Simulation summary

compound & symmetry & case & theory & remark & result \\
\hline
Al$_{3}$Y & P6$_{3}$/mmc, No. 194 & vacancy-mediated Y self-diffusion jump, jump vector (0.33, 0.67, 0.5) in fractional coordinates, jump length 4.29 Å & PBEsol & not checked against measurements; may depend on the cell's size & energy barrier 4.43 eV \\
amorphous phase of InGaZnO$_{4}$ (270 K/ps quench) & - & Zn atom (bonded to 4 O; 3.36 Å from the defect) at an O vacancy holding one H (charge -1; as H on metal; the missing O was bonded to 2 In and 1 Ga; nearest metals Zn at 1.7 Å, In at 2.0 Å, In at 2.5 Å, Zn at 3.0 Å and Ga at 3.5 Å) & LAK on r²SCAN geometries & such values missed their lab check; a learned potential made the glass; it may ionize in a larger cell; metals trap two of the electrons, and in HSE06 such forms are almost never as stable as charge +1 & quadrupole coupling C_Q of ⁶⁷Zn 24.8 MHz \\
vanadium & Im$\bar{3}$m, No. 229 & H interstitial migration & r²SCAN+rVV10 on rescaled r²SCAN geometries & the same calculation in r2SCAN missed its lab check on activation energies; run without spin, though r2SCAN would give the crystal moments & migration barrier for diffusion in three dimensions (without zero-point energy) 0.10 eV; migration barrier for diffusion in three dimensions (with zero-point energy from r2SCAN) 0.05 eV \\
gas-phase reaction HfCl3(NHEt) → HfCl3(NH2) + C2H4 & - & - & ωB97M-V//PBE0-D3(BJ) & not checked against measurements & reaction enthalpy at 298 K 71.4 kJ/mol; Gibbs energy of reaction at 298 K and 1 bar 22 kJ/mol; Gibbs energy of reaction at 500 K and 1 bar -13 kJ/mol; Gibbs energy of reaction at 700 K and 1 bar -49 kJ/mol \\
gaseous AlBr3(OMe2)⁺ & - & doublet, cation of: tribromo(dimethyl ether)aluminium & ωB97X-D3(BJ) & - & zero-point energy 2.359 eV \\
electron-induced loss of a singly charged fluorine cation from gas-phase IrF$_{2}$Cl leaving neutral IrFCl and 2 free electrons & - & - & CCSD(T)//ωB97X-D3(BJ) & not checked against measurements & thermochemical threshold energy at 0 K 20.58 eV \\
bixbyite indium oxide & Ia$\bar{3}$, No. 206 & interstitial As atom, defect charge +3, concentration 1e20 cm⁻³, carrier-phonon scattering not included & HSE06 (partly with r²SCAN force constants) + T-matrix and Boltzmann transport & the same calculation in r2SCAN missed its lab check on dopants that give free carriers; the defect's scattering is probably a little low; rough, as an atom is too loosely held to be harmonic & mean phonon-defect scattering rate (0.5 THz) 800 ns⁻¹; mean phonon-defect scattering rate (1 THz) 54 ns⁻¹; mean phonon-defect scattering rate (1.5 THz) 97 ns⁻¹; mean phonon-defect scattering rate (2 THz) 180 ns⁻¹; mean phonon-defect scattering rate (3 THz) 150 ns⁻¹; mean phonon-defect scattering rate (4 THz) 150 ns⁻¹ \\
gas-phase reaction PH2(NMe2) → PH + HNMe2 & - & - & r²SCAN-D4//PBE0-D3(BJ) & not checked against measurements & reaction enthalpy at 298 K 201.1 kJ/mol \\
aqueous-phase reaction of HF$_{2}$⁻ with the hydrogen-terminated Si10 cage that cleaves the Si(OH)F-Si bond at an edge site representing the (100) surface & - & 3 extra explicit H2O, [etchant] = 1 M, associative pathway & r²SCAN-D4/SMD//B3LYP-D4 & this method missed its lab check; the change with temperature is unreliable & log10 of the Eyring rate per bond in s⁻¹ (80 °C, 1 mol/L of etchant) 7.2 \\
(di-sec-butylamino)silane adsorbed on hydroxylated α-Al2O3(0001), with 15.3 bridging OH per nm² & - & coverage 0.73 × 10¹⁴ cm⁻², molecular state & r²SCAN+rVV10 & - & shortest nonbonded distance from adsorbate H to surface H 1.92 Å; largest change in Si-H bond length on adsorption -0.011 Å \\
Ca-doped polar orthorhombic ZrO$_{2}$ (Pca2₁) with Ca on 9.38% of cation sites and charge-compensating vacancies on 4.69% of O sites & - & at zero stress, single quasirandom Zr$_{29}$Ca$_{3}$O$_{61}$ supercell without domain walls, tensor axes: 1 long axis, 3 along P (P = 0 in fluorite) & PBEsol & not checked against measurements; the polar phase is strongly distorted; functionals disagree widely & piezoelectric constant d33,f of a clamped film (along c) -2.25 pm/V \\
Y at an Ti site in a-Ti$_{42}$C$_{17}$N$_{41}$ & - & arithmetic mean over sites & PBEsol on r²SCAN geometries & not checked against measurements; a learned potential made the glass; some hops differ from the host atom's; sites were chosen for an easy hop of the host's atom & binding energy to a neighbouring Ti vacancy (positive if they attract) 0.86 eV \\